First-principles data

Q: What does PBEsol on r2SCAN geometries give for amorphous Ta75Si25 with one Ta atom replaced by Sn (average over sites) (remark: not checked against measurements; a learned potential made the glass; some hops end in hardly any well; only 2 sites gave a value; sites were chosen for an easy hop of the host's atom)?
A: The hopping barrier to a neighbouring vacant Ta site is 0.39 eV and the activation energy offset from tantalum self-diffusion by vacancy hopping (migration energy difference minus vacancy binding energy) is -0.27 eV.

Task: estimate the r2SCAN result for amorphous TaN with one Ta atom replaced by Mg (average over sites) (remark: not checked against measurements; a learned potential made the glass; some hops end in hardly any well; sites were chosen for an easy hop of the host's atom).
Answer: hopping barrier to a neighbouring vacant Ta site 0.30 eV